near-interfacial (V_O + F) defect in the a-Al2O3/bixbyite In2O3(001) heterostructure, 2.4 Å inside the bixbyite In2O3 layer, measured from interface 1; DFT-r2SCAN (remark: one site in one model; not checked against measurements); binding energy (positive if bound) relative to interstitial F 7.2 Å into the bixbyite In2O3 (Fermi level at the VBM of bixbyite In2O3) 1.92 eV; binding energy (positive if bound) relative to interstitial F 7.2 Å into the bixbyite In2O3 (Fermi level at mid-gap of bixbyite In2O3) 3.04 eV; binding energy (positive if bound) relative to interstitial F 7.2 Å into the bixbyite In2O3 (Fermi level at the CBM of bixbyite In2O3) 3.04 eV